DFT results

Nb12Al2GaSn (Fm-3) by LAK (remark: doubtful: it includes the strain energy of another functional's geometry) => energy of mixing from Nb6AlGa and Nb6AlSn in the Pm-3 structure 0.747 meV/atom